T2-MgAl₂C₂; r2SCAN with independent particles and HSE06's gap, where absorption reaches 1 per μm (remark: by direct transitions alone, 1.34 eV above the indirect gap); photon energy at α = 1 × 10⁴ cm⁻¹: 3.84 eV
Ta₂Se₃S₃ (space group Pm, monoclinic); r2SCAN; plasmonic figure of merit −ε′/ε″ at 633 nm: 0.00; power reflection coefficient at 633 nm: 41 %; visible light transmittance of a film 10 nm thick: 58 %
Mg₂Si (space group Fm3̄m, cubic); r2SCAN with independent particles and G0W0's gap, at 1064 nm; Δn at 1064 nm (for hν < direct E_g): 0.000; index of refraction at λ = 1064 nm (if hν is below the direct bandgap): 3.77
Li2CuSn2 (space group I41/amd); PBEsol; electrical resistivity at 300 K: 11 uOhm cm
LiTlO₂ (space group I4₁/amd, tetragonal); vdW-DF-cx; calculated density: 8.41 g/cm^3; E_hull (compound itself excluded from the hull): 7 meV per atom
CaMg₂Cl₆ (space group P3̄1m, trigonal); time-dependent LDA; main EELS peak energy (TDDFT): 19.5 eV
MoTcZn (space group I4mm); r2SCAN; atomic volume: 15 Å^3/atom
Ba₂PtTe (space group R3̄m, rhombohedral); r2SCAN+rVV10; calculated density: 6.66 g/cm^3; cohesive energy per atom: 4.63 eV per atom